PBEsol predicts that orthorhombic Sc2Te3 [Immm] has a bulk modulus of 35 GPa. PBEsol gives SrZn2 [Imma] (on the lattice of SrAl2) a resistivity at 300 K of 56.4 μΩ cm.